- Ag2ScSn (P4/mmm): r2SCAN room-temperature resistivity 15.8 uOhm cm
- cubic NbC, +1% isotropic strain within the (110) plane: PBEsol room-temperature resistivity 19.6 uOhm cm; vs experiment: unstrained NbC (Fm-3m): resistivity 19 μΩ cm
- SnAg2Ba (R-3m): r2SCAN room-temperature resistivity 33.0 uOhm cm
- CuMo (Amm2): r2SCAN room-temperature resistivity 65.5 uOhm cm
- Mg3Ga (Pm-3m): PBEsol room-temperature resistivity 7.5 uOhm cm
- Al6RhRu5 (P4/mmm): PBEsol room-temperature resistivity 9.1 uOhm cm
- Rh3IrAl4 (P4/mmm): PBEsol room-temperature resistivity 5.0 uOhm cm
- Mg2Sn (P63/mmc), on the lattice of Mg2Ga: PBEsol room-temperature resistivity 7.0 uOhm cm
- In2Rh (I4/mcm): PBEsol room-temperature resistivity 13.1 uOhm cm
- NiSi (Pmmn), using the NiAl cell parameters: PBEsol room-temperature resistivity 13.4 uOhm cm; vs experiment: unstrained NiSi (Pnma): resistivity 10.5 μΩ cm (298 K)
- Cu6AgPt (P4/mmm): PBEsol room-temperature resistivity 3.0 uOhm cm
- Ba2Sr2Zn (P4/mmm): PBEsol (remark: doubtful) room-temperature resistivity 105.3 uOhm cm